DFT results

Q: What does r²SCAN+rVV10 give for a surface Ru atom (bonded to 9 Ru, and to 2 C of the adsorbate; 0.1 Å above the adsorbate-free surface's top heavy atom) beside intact adsorbed 2,2,6,6-tetramethyl-3,5-heptanedione (enol) on bare Ru(0001) (coverage 0.63 per nm²)?
A: The minimum bond distance r_min(Ru–Ru) is 2.62 Å, the longest Ru–Ru bond is 2.86 Å, the shortest Ru–C bond length to the adsorbate is 2.14 Å and the d_max(Ru–C) to the adsorbate is 2.28 Å.